DFT results

Crystal & Symmetry & System & Functional & Result \\
\hline
Ta$_4$W$_3$Mo$_4$ & C2/m & (110) face, film 4.4 angstroms in thickness & r²SCAN & γ$_{surf}$ 3.1 J m-2 \\
CsBi$_2$F$_7$ & Cmmm & (100) face, film 10.9 angstroms in thickness & HISS & calculated minimum direct band gap 5.436 eV \\